Relaxed structures from a DFT study of atomic H adsorbed on Ni-terminated δ-Ni2Si(100) (axes b < a < c) precovered with 11.5 Si per nm²

They can include metastable forms and reference structures, such as a clean host or a free molecule. Learned potentials proposed many of the starting structures, and made any amorphous part.

A slab (HNi48Si36), relaxed in rev-vdW-DF2 with the first 32 atoms held:
85
Lattice="10.2355 0 0 -0.551 10.2207 0 0 0 22.5" pbc="T T F"
Ni 0.311 1.679 6
Ni 7.85 4.234 6
Ni 5.154 6.789 6
Ni 2.457 9.344 6
Ni 4.737 0.949 6.646
Ni 2.041 3.504 6.646
Ni 9.58 6.059 6.646
Ni 6.883 8.614 6.646
Si 9.008 0.055 6.872
Si 6.311 2.61 6.872
Si 3.615 5.165 6.872
Si 0.918 7.72 6.872
Si 2.542 1.332 7.232
Si -0.155 3.887 7.232
Si 7.384 6.443 7.232
Si 4.687 8.998 7.232
Ni 8.507 2.226 7.459
Ni 5.81 4.782 7.459
Ni 3.114 7.337 7.459
Ni 0.417 9.892 7.459
Ni 6.777 0.401 8.104
Ni 4.081 2.956 8.104
Ni 1.384 5.511 8.104
Ni 8.923 8.067 8.104
Ni 0.762 2.154 8.508
Ni 8.3 4.709 8.508
Ni 5.604 7.264 8.508
Ni 2.907 9.819 8.508
Ni 9.268 0.329 9.154
Ni 6.571 2.884 9.154
Ni 3.874 5.439 9.154
Ni 1.178 7.994 9.154
Si 5.007 1.224 9.315
Si 2.3 3.784 9.292
Si 9.847 6.341 9.288
Si 7.15 8.898 9.32
Si 6.062 5.074 9.688
Si 3.368 7.609 9.708
Si 0.684 10.15 9.704
Si 8.758 2.497 9.752
Ni 2.802 1.601 9.902
Ni 0.103 4.161 9.91
Ni 7.643 6.725 9.912
Ni 4.929 9.253 9.925
Ni 7.237 0.859 10.597
Ni 4.58 3.456 10.622
Ni 1.855 6.08 10.678
Ni 9.438 8.591 10.688
Ni 0.286 1.563 11.062
Ni 7.693 4.195 11.097
Ni 2.337 9.199 11.143
Ni 5.03 6.668 11.189
Ni 1.987 3.464 11.535
Ni 9.543 6.028 11.514
Ni 4.661 0.875 11.565
Ni 6.815 8.549 11.557
Si 6.213 2.519 12.009
Si 3.553 5.052 11.968
Si 2.45 1.263 12.129
Si 7.311 6.341 12.139
Si 8.392 10.142 12.097
Si 10.02 3.858 12.173
Si 0.774 7.662 12.231
Si 4.608 8.91 12.183
Ni 8.503 2.2 12.365
Ni 5.805 4.703 12.835
Ni 3.041 7.286 12.814
Ni 0.37 9.928 12.783
Ni 6.726 0.336 13.025
Ni 3.96 2.808 13.104
Ni 1.246 5.434 13.097
Ni 8.722 7.881 13.11
Si 2.394 9.322 13.662
Si 7.782 3.993 13.829
Si 5.066 6.695 13.758
Si 0.093 1.557 13.866
Si 1.865 3.38 13.957
Si 9.399 5.865 13.983
Si 4.646 0.813 14.058
Si 6.739 8.479 14.094
Si 8.056 1.742 14.663
Si 2.779 5.908 14.717
Si 4.596 4.23 14.871
Si 6.504 0.115 15.466
H 2.376 6.54 16.018

A slab (HNi48Si36), relaxed in rev-vdW-DF2 with the first 32 atoms held:
85
Lattice="10.2355 0 0 -0.551 10.2207 0 0 0 22.5" pbc="T T F"
Ni 0.311 1.679 6
Ni 7.85 4.234 6
Ni 5.154 6.789 6
Ni 2.457 9.344 6
Ni 4.737 0.949 6.646
Ni 2.041 3.504 6.646
Ni 9.58 6.059 6.646
Ni 6.883 8.614 6.646
Si 9.008 0.055 6.872
Si 6.311 2.61 6.872
Si 3.615 5.165 6.872
Si 0.918 7.72 6.872
Si 2.542 1.332 7.232
Si -0.155 3.887 7.232
Si 7.384 6.443 7.232
Si 4.687 8.998 7.232
Ni 8.507 2.226 7.459
Ni 5.81 4.782 7.459
Ni 3.114 7.337 7.459
Ni 0.417 9.892 7.459
Ni 6.777 0.401 8.104
Ni 4.081 2.956 8.104
Ni 1.384 5.511 8.104
Ni 8.923 8.067 8.104
Ni 0.762 2.154 8.508
Ni 8.3 4.709 8.508
Ni 5.604 7.264 8.508
Ni 2.907 9.819 8.508
Ni 9.268 0.329 9.154
Ni 6.571 2.884 9.154
Ni 3.874 5.439 9.154
Ni 1.178 7.994 9.154
Si 2.293 3.766 9.242
Si 5.011 1.223 9.339
Si 9.828 6.332 9.271
Si 7.145 8.9 9.334
Si 6.072 5.07 9.68
Si 3.382 7.62 9.696
Si 0.693 10.163 9.695
Si 8.753 2.498 9.758
Ni 2.812 1.599 9.913
Ni 0.098 4.155 9.887
Ni 7.633 6.726 9.929
Ni 4.938 9.259 9.952
Ni 7.23 0.891 10.624
Ni 4.624 3.422 10.648
Ni 1.824 6.046 10.608
Ni 9.412 8.603 10.647
Ni 0.277 1.551 11.07
Ni 7.686 4.192 11.106
Ni 5.096 6.725 11.147
Ni 2.38 9.236 11.148
Ni 1.994 3.475 11.484
Ni 9.547 5.999 11.516
Ni 4.677 0.916 11.614
Ni 6.872 8.572 11.601
Si 3.57 5.122 11.75
Si 0.86 7.657 11.965
Si 6.203 2.561 12.13
Si 8.423 10.174 12.083
Si 2.46 1.299 12.154
Si -0.175 3.854 12.151
Si 7.346 6.357 12.173
Si 4.648 8.956 12.214
Ni 8.513 2.23 12.417
Ni 0.414 9.897 12.806
Ni 5.766 4.772 12.9
Ni 3.119 7.285 12.879
Ni 6.742 0.367 13.063
Ni 8.89 7.885 13.148
Ni 3.907 2.91 13.156
Ni 1.362 5.453 13.185
Si 5.232 6.872 13.691
Si 2.475 9.358 13.732
Si 0.069 1.503 13.878
Si 1.745 3.287 13.899
Si 7.698 3.986 13.886
Si 9.4 5.752 13.928
Si 4.654 0.923 14.116
Si 6.905 8.563 14.126
Si 3.572 5.049 14.29
Si 0.797 7.64 14.479
Si 8.072 1.769 14.721
Si 6.521 0.142 15.493
H 3.61 5.179 15.784

A slab (Ni48Si36), relaxed in rev-vdW-DF2 with the first 32 atoms held:
84
Lattice="10.2355 0 0 -0.551 10.2207 0 0 0 22.5" pbc="T T F"
Ni 0.311 1.679 6
Ni 7.85 4.234 6
Ni 5.154 6.789 6
Ni 2.457 9.344 6
Ni 4.737 0.949 6.646
Ni 2.041 3.504 6.646
Ni 9.58 6.059 6.646
Ni 6.883 8.614 6.646
Si 9.008 0.055 6.872
Si 6.311 2.61 6.872
Si 3.615 5.165 6.872
Si 0.918 7.72 6.872
Si 2.542 1.332 7.232
Si -0.155 3.887 7.232
Si 7.384 6.443 7.232
Si 4.687 8.998 7.232
Ni 8.507 2.226 7.459
Ni 5.81 4.782 7.459
Ni 3.114 7.337 7.459
Ni 0.417 9.892 7.459
Ni 6.777 0.401 8.104
Ni 4.081 2.956 8.104
Ni 1.384 5.511 8.104
Ni 8.923 8.067 8.104
Ni 0.762 2.154 8.508
Ni 8.3 4.709 8.508
Ni 5.604 7.264 8.508
Ni 2.907 9.819 8.508
Ni 9.268 0.329 9.154
Ni 6.571 2.884 9.154
Ni 3.874 5.439 9.154
Ni 1.178 7.994 9.154
Si 5.005 1.226 9.319
Si 2.302 3.788 9.293
Si 9.85 6.34 9.29
Si 7.15 8.897 9.313
Si 8.765 2.49 9.744
Si 6.063 5.072 9.695
Si 3.367 7.604 9.711
Si 0.684 10.152 9.703
Ni 2.805 1.602 9.901
Ni 0.104 4.162 9.912
Ni 7.647 6.726 9.902
Ni 4.926 9.252 9.919
Ni 7.24 0.848 10.59
Ni 4.554 3.491 10.654
Ni 1.877 6.071 10.691
Ni 9.438 8.593 10.686
Ni 0.286 1.568 11.063
Ni 7.748 4.205 11.056
Ni 2.342 9.205 11.138
Ni 5.028 6.654 11.178
Ni 1.998 3.472 11.532
Ni 9.557 6.032 11.519
Ni 6.811 8.55 11.549
Ni 4.652 0.878 11.57
Si 6.221 2.517 11.957
Si 2.449 1.282 12.133
Si 3.526 5.076 12.101
Si 7.322 6.349 12.123
Si 8.388 10.145 12.094
Si -0.205 3.858 12.174
Si 0.786 7.669 12.217
Si 4.61 8.915 12.177
Ni 8.493 2.209 12.36
Ni 5.842 4.684 12.751
Ni 3.045 7.317 12.824
Ni 0.373 9.931 12.771
Ni 6.717 0.34 13.02
Ni 3.953 2.843 13.148
Ni 1.236 5.443 13.134
Ni 8.731 7.886 13.103
Si 5.094 6.685 13.723
Si 2.395 9.354 13.669
Si 7.756 3.981 13.842
Si 0.083 1.547 13.851
Si 1.82 3.355 13.943
Si 9.361 5.86 13.983
Si 4.649 0.844 14.072
Si 6.75 8.473 14.08
Si 8.056 1.729 14.657
Si 2.789 5.962 14.781
Si 4.771 4.274 14.851
Si 6.508 0.101 15.459
